We ran r2SCAN molecular dynamics on the recoil ejection of AlCl from the surface of HCl-modified (0.9 nm⁻²) reconstructed a-Al2O3 surface with OH (kick along the outward normal to the group fragment of 1 Al and 1 Cl as a whole, which has 4 Al-O bonds to the surface and whose Al lies 2.50 Å below the highest atom, 1.11 nm² cell at 0 K, one trajectory after a recoil of 20.39 eV) (remark: a learned potential made the glass) and found that its greatest force pulling the fragment of 1 Al and 1 Cl back is 7.66 eV/Å, its rise of the fragment of 1 Al and 1 Cl at the greatest force is 1.38 Å, its angle of its flight from the normal (as the fragment of 1 Al and 1 Cl comes clear) is 8 degrees, its kinetic energy of its lateral motion (as the fragment of 1 Al and 1 Cl comes clear) is 0.06 eV, its kinetic energy of its rotation and vibration (as the fragment of 1 Al and 1 Cl comes clear) is 0.13 eV and its kinetic energy of the slab (as the fragment of 1 Al and 1 Cl comes clear) is 2.02 eV.
We ran optB88-vdW//rev-vdW-DF2 on CH3OH adsorbate on the Si-terminated (021) surface of ZrSi2 (axis setting c < a < b) (remark: the same calculation in rev-vdW-DF2 missed its lab check on binding energies) and found that its harmonic free energy of adsorption at 10 Pa (200 °C) is 0.41 eV, its harmonic free energy of adsorption at 10 Pa (300 °C) is 0.65 eV and its harmonic free energy of adsorption at 10 Pa (400 °C) is 0.88 eV.
When an m-Hf0.5Zr0.5O2 (-111) slab in vacuum (P21/c, 6 cation layers) (Dy-doped on Hf sites, 2 Dy and 1 O vacancy per 44 Å² cell, Hf and Zr alternating by plane, bare, dopants in the second cation layer) is calculated with r2SCAN+rVV10 (remark: not checked against measurements; includes a move of the O vacancy to the surface), the mean change on doping in the bond vectors of cation layer 1 (counted from the face near the dopants) is 0.80 Å, the mean change on doping in the bond vectors of cation layer 2 (counted from the face near the dopants) is 0.48 Å, the mean change on doping in the bond vectors of cation layer 3 (counted from the face near the dopants) is 0.24 Å, the mean change on doping in the bond vectors of cation layer 4 (counted from the face near the dopants) is 0.12 Å, the mean change on doping in the bond vectors of cation layer 5 (counted from the face near the dopants) is 0.06 Å and the mean change on doping in the bond vectors of cation layer 6 (counted from the face near the dopants) is 0.05 Å.
When the aqueous InCl2(H2O)-SbH2 + H3PO4 reaction (In–Sb cleavage, InSb cluster model) (3 additional explicit H₂O, etchant at 1 mol L⁻¹, path starting with binding of the new group at the metal center) is calculated with ωB97M-V/SMD//B3LYP-D4 (remark: this method missed its lab check; includes the metal's uptake of water; the metal may hold too few waters), the Gibbs energy of the product complex relative to the separated reactants (25 °C) is 30.0 kJ/mol.
When the C_i-Sb_Si associate in diamond cubic elemental silicon (M_tot = 1 μ_B at q = 0, M_tot = 0 μ_B at q = -1) is calculated with HSE06 hybrid DFT, the mass-weighted displacement ΔQ between the charge states (0/-1) is 3.32 amu^½ Å and the largest displacement of an atom between the charge states (0/-1) is 0.26 Å.
When an O atom (neighbours Ga at 1.90 Å (which has 5 O), Ga at 1.98 Å (4 O), In at 2.11 Å (5 O), Zn at 2.20 Å (5 O); 2.47 Å from the defect) at an O vacancy (charge 0; the missing O was bonded to 2 In and 2 Ga; nearest metals Ga at 1.6 Å, In at 1.8 Å, In at 2.5 Å, Ga at 2.8 Å and Zn at 2.9 Å) in non-crystalline In–Ga–Zn oxide with [In]:[Ga]:[Zn] = 2:3:1 is calculated with r2SCAN ΔSCF (remark: not checked against measurements; a learned potential made the glass), the core-level O 1s binding-energy shift (relative to its element's mean in the defect-free film) is 0.41 eV.
We ran r2SCAN meta-GGA on B on Al's site next to a vacancy of N in wurtzite AlN in P63mc (net spin 0 μB at charge +1 and 1 μB at charge 0) (remark: such values missed their lab check) and found that its relaxation energy (charge +1, from the geometry of charge 0) is 0.99 eV, its Huang Rhys factor (charge +1, from the geometry of charge 0) is 12, its effective phonon energy (charge +1, along the +1/0 configuration coordinate) is 78 meV, its relaxation energy (charge 0, from the geometry of charge +1) is 0.77 eV, its Huang Rhys factor (charge 0, from the geometry of charge +1) is 9.9 and its effective phonon energy (charge 0, along the +1/0 configuration coordinate) is 71 meV.
We ran r2SCAN meta-GGA on an O vacancy holding one H in amorphous In-Ga-Mg oxide (In:Ga:Mg = 1:1:1) (charge +1, with H bonded to In at 1.78 Å, and 2.57 Å from the nearest O) (remark: a learned potential made the glass; this method's wavenumbers just missed their lab check) and found that its highest harmonic wavenumber of H is 1562 cm-1 and its Bader charge of H is -0.44 e.
We ran ωB97M-V//ωB97X-D3(BJ) on gaseous MoF2Cl4 (name: tetrachlorodifluoromolybdenum) (remark: not checked against measurements) and found that its vertical electron affinity is 4.95 eV and its adiabatic electron affinity is 5.23 eV.
We ran r2SCAN meta-GGA on an O atom (bonded to 4 Zn; 3.82 Å from the defect) at interstitial H (charge -1; as a hydroxyl; nearest metals Zn at 2.2 Å, Zn at 2.5 Å, Zn at 2.6 Å, In at 2.8 Å and In at 2.9 Å) in amorphous In-Zn oxide (In:Zn = 1:2) (remark: not checked against measurements; a learned potential made the glass; it may ionize in a larger cell; metals trap two of the electrons, and in HSE06 such forms are almost never as stable as charge +1; without the cell's charged background, about 0.2 eV higher per unit of positive charge; with the core hole its sign may differ) and found that its initial-state O 1s binding-energy shift (relative to its element's mean in the defect-free film) is 0.09 eV and its initial-state O 1s binding-energy shift (relative to the same atom without the defect) is 0.04 eV.
We ran HSE06 on r2SCAN geometries on an O atom (bonded to 4 Zn; 2.41 Å from the defect) at interstitial H (charge +1; as a hydroxyl; nearest metals Zn at 2.4 Å, Zn at 2.4 Å, Zn at 2.6 Å, Zn at 2.6 Å and In at 2.6 Å) in amorphous In-Zn oxide (In:Zn = 1:3) (remark: such values missed their lab check; a learned potential made the glass) and found that its quadrupole coupling C_Q of ¹⁷O is -1.92 MHz.
We ran binary-encounter-Bethe (BEB) theory on Hartree-Fock orbitals with an ωB97M-V threshold on gaseous Zr(NHMe)(NMe2)3 (name: tris(dimethylamido)(methylamido)zirconium) (remark: not checked against measurements) and found that its peak total electron-impact ionization cross section is 32.9 Å² and its electron energy at the peak of the ionization cross section is 76 eV.
When Zn-Si co-doped wurtzite AlN with 16.7% Zn and 16.7% Si on the cation sites ((0001) film, -2% biaxial strain, one Al32Zn8Si8N48 SQS, lowest-barrier unconstrained switching path found, 48 f.u.) is calculated with r2SCAN+rVV10, the volume per cation site (at the transition state) is 20.56 Å³, the c/a ratio (at the transition state) is 1.697 and the theoretical band gap (at the transition state) is 2.94 eV.
We ran HSE06 on r2SCAN geometries on an O atom (neighbours Zn at 1.93 Å (which has 2 O), Zn at 1.94 Å (4 O), Ga at 2.04 Å (4 O), Zn at 2.14 Å (4 O); 2.66 Å from the defect) at an O vacancy holding one H (charge 0; as H on metal; the missing O was bonded to 1 Ga and 3 Zn; nearest metals Ga at 2.0 Å, Zn at 2.0 Å, Zn at 2.5 Å, Zn at 2.5 Å and Zn at 2.8 Å) in amorphous Ga-Zn oxide (Ga:Zn = 1:2) (remark: not checked against measurements; a learned potential made the glass; this form is never the stable one in HSE06) and found that its isotropic ¹⁷O hyperfine coupling is -23.1 MHz, its principal ¹⁷O hyperfine value (smallest in size) is -14.5 MHz, its principal ¹⁷O hyperfine value (middle in size) is -14.9 MHz and its principal ¹⁷O hyperfine value (largest in size) is -40.1 MHz.
We ran RPBE ΔSCF on r2SCAN+rVV10 geometries on an N atom (in C2H6N; bonded to 2 C, and to 2 Mo of the surface) of reacted Ta(NMe2)5 (split into C8H24N4Ta (on Mo) and C2H6N (on Mo)) on bare Mo(110) surface (0.89 nm⁻² coverage) (remark: not checked against measurements; other products may be lower) and found that its core-level N 1s binding-energy shift (relative to N bonded to 2 C and Ta in gaseous Ta(NMe2)5, a mean over 5 such atoms, after adding the adsorbate-free surface's work function) is 0.14 eV.
We ran rev-vdW-DF2 on the reaction Ru(Me-amd)2* → Ru(CH3NC(CH3)NCH2)(Me-amd)* + H* on Al/Ru-terminated RuAl(110) (Me-amd: N,N'-dimethylacetamidinate) and found that its C-H distance in the transition state (breaking bond) is 1.34 Å, its magnitude of the transition state's imaginary frequency (rigid slab) is 469 cm-1, its net Bader charge on the adsorbate in the transition state is -1.10 e and its zero-point correction to the forward barrier is -0.14 eV.
When an ordered monolayer of the phosphonic acid C12H27O3P (R-PO(OH)2 → RPO3* + H2, R = dodecyl) on bare Rh(111) is calculated with optB88-vdW on rev-vdW-DF2 geometries (remark: not checked against measurements; a small difference, which magnifies errors), the reaction energy per added molecule (on going from 3.22 to 4.02 per nm², negative if favourable) is -2.6 eV and the reaction energy per added molecule (on going from 4.02 to 4.60 per nm², negative if favourable) is -1.9 eV.
We ran HSE06 ΔSCF on r2SCAN+rVV10 geometries on an O atom (in CHO; bonded to C, and to Si of the surface) of reacted CO (turned into CH2NO (with NH2 from the slab, on Si)) on α-cristobalite SiO2(101) with a surface NH2 density of 4.9 nm⁻² (0.61 nm⁻² coverage) (remark: its lab check passed, but had no case like this; one of several forms of this termination; the surface is metastable, as it has a lower form; other products may be lower) and found that its core-level O 1s binding energy (from the vacuum level of the adsorbate-free surface, calibrated to one measured line) is 537.40 eV and its core-level O 1s binding-energy shift (relative to the substrate's own line) is 1.10 eV.
When Pt_Nb in ferroelectric LN in R3c, rhombohedral is calculated with DD-RSH-CAM (remark: this charge state isn't settled), the distance from the Pt atom to its nearest neighbour, O (charge -2) is 2.00 Å, the displacement of the Pt atom from the lattice site (charge -2) is 0.16 Å, the distance from the Pt atom to its nearest neighbour, O (charge -3) is 2.16 Å, the displacement of the Pt atom from the lattice site (charge -3) is 0.15 Å, the distance from the Pt atom to its nearest neighbour, O (charge -5) is 2.00 Å and the displacement of the Pt atom from the lattice site (charge -5) is 0.15 Å.
When the aqueous equilibrium [Fe(H3SiO4)(H2O)5]⁺ + H3SiO4⁻ ⇌ [Fe(H3SiO4)2(H2O)4] + H2O (ligand, in any protonation state: silicate) is calculated with ωB97M-V/C-PCM//B3LYP-D4 with no outer waters (remark: the same calculation in ωB97M-V/SMD missed its lab check), the log10 of the binding constant at 25 °C is 10.4.
We ran CCSD(T)//ωB97X-D3(BJ) on the exchange reaction InHF2(g) + AlH3(g) → InH2F(g) + AlH2F(g) (remark: not checked against measurements) and found that its reaction enthalpy at 298 K is -134.5 kJ/mol.
When a surface O atom (bonded to H and Si, and to In of the adsorbate; donating an H bond to N; level with the adsorbate-free surface's top heavy atom) beside intact adsorbed InMe3 on (0001) face of beta-Si3N4 bearing 6.0 OH and 6.0 NH species per square nanometre (0.67 nm⁻² coverage) is calculated with HSE06 ΔSCF on r2SCAN+rVV10 geometries (remark: its lab check passed, but had no case like this; the surface is metastable, as it has a lower form), the core-level O 1s binding energy (from the vacuum level of the adsorbate-free surface, calibrated to one measured line) is 538.04 eV.
We ran r2SCAN+rVV10 on a C dangling bond on a top-layer C_Si antisite back-bonded to three C atoms near the polar-face SiO2/4H-SiC interface (model 4) (0.9 Å into the 4H-SiC from interface 1, the Si face, (0001), of 4H-SiC against SiO2, total charge 0, reaction: C-Cl + H2O → C-OH + HCl) (remark: one path at one site in one model; an end point may not be fully relaxed; not checked against measurements) and found that its reverse barrier is 2.08 eV.
When InGaZnO4 (R3m) with Te on 11.1% of the In sites (1.4×10²¹ cm⁻³) (crystal with Ga and Zn in separate layers, periodic array of neutral dopants, at the undoped r2SCAN lattice, site symmetry m, no spin-orbit coupling) is calculated with TASK on r2SCAN geometries (remark: not checked against measurements; another form is close in energy, and other methods may prefer it), the theoretical mean energy of the impurity band in the gap (above the valence band edge) is 0.67 eV, the theoretical bottom of the impurity band in the gap (above the valence band edge) is 0.49 eV, the theoretical top of the impurity band in the gap (above the valence band edge) is 0.70 eV, the filling of the impurity band in the gap is 100 %, the share on Te of the impurity band in the gap is 25 % and the share on Te's neighbors of the impurity band in the gap is 60 %.
When a C atom (bonded to H, 2 C and Hf; one of 8 alike) of intact adsorbed Hf(MeCp)2Me(OMe) on (2×2)-O_hcp/Ru(0001) at θ_O = 0.25 (0.57 nm⁻² coverage) is calculated with r2SCAN+rVV10 (remark: at best metastable, as a reacted form is lower), the bond length C-H is 1.08 Å, the bond length C-C is 1.42 Å, the bond length C-Hf is 2.50 Å and the height above the adsorbate-free surface's top heavy atom is 3.8 Å.
When an O atom (neighbours Ga at 1.82 Å (which has 4 O), Zn at 1.91 Å (3 O), Zn at 2.04 Å (5 O); 3.03 Å from the defect) at an O vacancy holding one H (charge -1; as H on metal; the missing O was bonded to 3 In and 1 Zn; nearest metals Zn at 2.1 Å, In at 2.3 Å, In at 2.5 Å, In at 2.5 Å and In at 2.8 Å) in a-InGaZnO4 at a low density of 5.53 g/cm³ is calculated with r2SCAN meta-GGA (remark: such values missed their lab check; a learned potential made the glass; it may ionize in a larger cell; metals trap two of the electrons, and in HSE06 such forms are almost never as stable as charge +1; the sign means little, as η is near 1), the quadrupole coupling C_Q of ¹⁷O is 4.52 MHz and the field-gradient asymmetry η is 0.95.
We ran r2SCAN meta-GGA on a free-standing 0.7 nm thick (112) film of Al3Hf in I4/mmm (D022 structure, 3 atomic layers) and found that its density of states at the Fermi level is 0.613 states/(eV atom).
When an O atom (bonded to 3 In and 1 Ga; 3.84 Å from the defect) at an O vacancy holding two H (charge 0; as two H on metals; the missing O was bonded to 2 In and 2 Ga; nearest metals In at 1.9 Å, Ga at 2.1 Å, In at 2.1 Å, Ga at 2.9 Å and Ga at 3.4 Å) in In-Ga-O in the amorphous phase (In:Ga at. ratio 2:1) is calculated with r2SCAN meta-GGA (remark: not checked against measurements; a learned potential made the glass; includes a lasting rearrangement of the glass; with the core hole its sign may differ), the initial-state O 1s binding-energy shift (relative to its element's mean in the defect-free film) is -0.34 eV and the initial-state O 1s binding-energy shift (relative to the same atom without the defect) is -0.19 eV.
When the band of the Ge-H stretch of GeH bonded to three Ge (2 modes per cell) at the reacting site after the step B2H6(g) → BH3* + BH3(g) (at two bonded surface atoms (bare Ge and bare Ge)) on otherwise H-terminated Ge(110) (cell area 1.4 nm²) is calculated with r2SCAN+rVV10 (remark: the product may have lower forms), the harmonic wavenumber (intensity-weighted mean) is 2056 cm-1, the anharmonic wavenumber (Morse estimate) is 1975 cm-1 and the harmonic wavenumber with D in place of H is 1464 cm-1.
When solid Pt(C11H21N2)(allyl) (C11H21N2 has SMILES CC(=CC(C)=NC(C)C)[N-]C(C)C) (P21/c molecular solid, 4 f.u. in each primitive cell, hypothetical packing borrowed from the analogous palladium compound) is calculated with r2SCAN-D4//rev-vdW-DF2 (remark: the same calculation in rev-vdW-DF2 missed its lab check on differences between like compounds), the static sublimation energy (no vibrations) is 111.2 kJ/mol, the sublimation enthalpy at 298 K (estimated as the static energy minus 2RT) is 106.3 kJ/mol and the D4 dispersion part of the static sublimation energy is 72.9 kJ/mol.
When an O atom (bonded to 2 In and 1 Ga; 3.53 Å from the defect) at an O vacancy holding one H (charge -1; as H on metal; the missing O was bonded to 4 In; nearest metals In at 1.8 Å, In at 1.9 Å, In at 2.1 Å, In at 2.8 Å and Ga at 3.7 Å) in non-crystalline In–Ga–Zn oxide with [In]:[Ga]:[Zn] = 5:1:3 is calculated with LAK on r2SCAN geometries (remark: such values missed their lab check; a learned potential made the glass; it may ionize in a larger cell; metals trap two of the electrons, and in HSE06 such forms are almost never as stable as charge +1), the quadrupole coupling C_Q of ¹⁷O is 4.11 MHz.
When atomic H adsorbed on Al/Ni-terminated NiAl(110) precovered with 1.2 iPr-dad per nm² (1.64 nm² cell, iPr-dad: 1,4-diisopropyl-1,4-diazabutadiene) is calculated with optB88-vdW//rev-vdW-DF2 (remark: the same calculation in rev-vdW-DF2 missed its lab check on clean surfaces; the clean surface's cell may differ in width), the change in adsorption energy from the clean surface (positive if weaker) is 0.01 eV.